Computed values

CaDyNi3P3O (space group P4/nmm) was studied in r2SCAN, where its formation energy equals -1.5 eV/atom. Within Eliashberg theory (on r2SCAN's linear response, with PBEsol's spin-orbit correction), orthorhombic Sc3Sb2Te (space group Immm) is found to have a thermodynamic critical field H_c at 0 K of 0 mT. Within r2SCAN, the (102) facet of triclinic Pb4La4Ti7O24 (space group P1) is found to have a surface energy σ of 1.0 J/m^2. AlCrO3 (space group R3c) (element: Cr) was studied in PBEsol+U+V (U and V by linear response), where its maximum local magnetic moment (PBEsol+U+V) equals 2.51 μB. orthorhombic V2Mn5Co2Al3 (space group Immm) was studied in r2SCAN, where its modulus of rigidity (G) equals 96 GPa and its Young's modulus equals 222 GPa. Experiment gives Ni2Si (Pnma) a formation enthalpy of -0.455 eV/atom (anti-PbCl2 type, low-temperature form, 298 K). orthorhombic Ni2Si was studied in r2SCAN, where its formation energy equals -0.5 eV/atom. Within AMSET (on r2SCAN's bands), monoclinic AgBO2 (space group Cc) is found to have an electron mobility in the photodiode of 7.8 cm2/V·s and a hole mobility in the photodiode of 4.3 cm2/V·s. orthorhombic BaV2O6 (space group Pbam) was studied in r2SCAN+rVV10, where its V/N equals 13 A^3/atom.